DFT results

CdAuF5 in P-1 by DFT-HSE06 => electron effective mass 1.75 m_e
Pb4Hf3O10 in I4/mmm by LAK => electron effective mass 0.43 m_e
Ag3POS3 in Cm by DFT-PBEsol => electron effective mass 0.26 m_e
H4SnNBr3 in R3 by DFT-PBEsol => electron effective mass 0.33 m_e
Li8Se3SO16 in P2 by mBJ => electron effective mass 1.22 m_e
Na2ZnSiS4 in Pc by DFT-PBEsol => electron effective mass 0.30 m_e
GeSi5 in P-3m1, +2% uniaxial strain along [0001], other dimensions held by GFN1-xTB (tight binding) => electron effective mass 0.34 m_e
HgIn4P4Se in R3m, fixed HgIn4P4S cell by DFT-PBEsol => electron effective mass 0.03 m_e
C8H6I2N2 in Pca21 by r2SCAN+D3(BJ) => electron effective mass 1.49 m_e
PbZn3SSe3 in P3m1 by DFT-HSE06 => electron effective mass 0.82 m_e
As2S2Se in R-3m, +1.5% biaxial (0001) strain at constant perpendicular cell length by r2SCAN+D3(BJ) => electron effective mass 0.19 m_e
KMgCuTe2 in P2/c by PBEsol+D3(BJ) => electron effective mass 0.53 m_e